Within r2SCAN+rVV10, LaAsTe in Pnma is found to have an E(VB) − E(VB−1) of 0.00 eV. K2Mg(NH2)4 in P2_1/c was studied in r2SCAN, where its effective hole mass parallel to b equals 3.5 mₑ. RbTl2CrCl6 in P21/c was studied in r2SCAN+U+rVV10 shifted to the HSE06 gap, where its direct absorption edge (α = 1 μm⁻¹) equals 3.44 eV, its calculated absorption edge offset above Eg equals 0.15 eV, its direct absorption edge (α = 10 μm⁻¹) equals 4.68 eV, its α_direct at λ = 589 nm equals 0.00 per μm and its ideal solar cell efficiency for a 0.5 μm thick absorber with direct absorption only equals 1.5 %. Rb4Nb2Si8O23 in P-1 was studied in r2SCAN, where its electron DOS effective mass equals 14 mₑ, its conduction band effective density of states Nc at 300 K equals 1.4e+21 cm⁻³, its CB1–CB2 separation equals 0.00 eV, its hole mass equals 17 mₑ, its mh* (DOS) equals 8.8 mₑ and its effective density of states in the valence band at 300 K equals 6.5e+20 cm⁻³. Within r2SCAN, Ti4Fe2In5 in P2/m is found to have a bare plasma frequency ωpl of 2.42 eV, an rms electron group velocity at EF of 2.82 ×10⁵ m/s, a ρ0λ product of 25.6 ×10⁻¹⁶ Ω m², a ħω_p,min of 1.36 eV, a max. plasma freq. of 3.53 eV and a ρ × λ (best axis) of 12.7 ×10⁻¹⁶ Ω m². BaMnSn2Se4 in Cmcm was studied in r2SCAN+rVV10, where its average partial charge on barium by Bader partitioning equals 1.46 e, its average partial charge on manganese by Bader partitioning equals 1.06 e, its average partial charge on tin by Bader partitioning equals 0.95 e and its average partial charge on selenium by Bader partitioning equals -1.10 e. Within r2SCAN, Sc2Pt2Zn in P4/mbm is found to have an average partial charge on scandium by Bader partitioning of 1.67 e, an average partial charge on platinum by Bader partitioning of -1.69 e and an average partial charge on zinc by Bader partitioning of 0.04 e. ScAg4 in I4/m was studied in r2SCAN, where its bare plasma frequency ωpl equals 4.34 eV, its rms electron group velocity at EF equals 5.90 ×10⁵ m/s, its ρ0λ product equals 16.5 ×10⁻¹⁶ Ω m², its ħω_p,min equals 4.33 eV, its max. plasma freq. equals 4.36 eV and its ρ × λ (best axis) equals 15.7 ×10⁻¹⁶ Ω m².